Simulation summary

defect complex of an oxygen vacancy and an added nitrogen atom near the a-HfO2/a-InGa3Zn2O8 heterointerface, distance from interface 2 into the amorphous HfO2: 0.1 Å
functional: r2SCAN
remark: one site in one model; the defect moves or rebonds away from this site; a lower structure may be missing; includes a wider rearrangement of the stack; not checked against measurements
binding energy with respect to atomic N (positive = exothermic binding), q = +2 → +2: 1.69 eV

an O vacancy with added N near the interface of amorphous SiO2 on amorphous InGaZnO4 (model 2), 1.7 Å into the amorphous SiO2 from interface 1
functional: r2SCAN
remark: one site in one model; a nearby site is lower; a lower state of another sort isn't counted; includes a wider rearrangement of the stack; not checked against measurements
binding energy with respect to atomic N (positive = exothermic binding), q = +1 → +1: 5.04 eV

defect complex of an oxygen vacancy and an added nitrogen atom near the a-HfO2/a-In3GaZn2O8 heterointerface, distance from interface 1 into the amorphous In3GaZn2O8: 6.4 Å
functional: HSE06
remark: one site in one model; not checked against measurements
binding energy with respect to atomic N (positive = exothermic binding), q = 0 → 0: 3.43 eV

defect complex of an oxygen vacancy and an added nitrogen atom near the a-Al2O3/a-InGaZn4O7 heterointerface, distance from interface 2 into the amorphous Al2O3: 0.4 Å
functional: HSE06
remark: one site in one model; not checked against measurements
binding energy with respect to atomic N (positive = exothermic binding), q = +1 → +1: 4.47 eV
binding energy with respect to atomic N (positive = exothermic binding), q = 0 → 0: 5.15 eV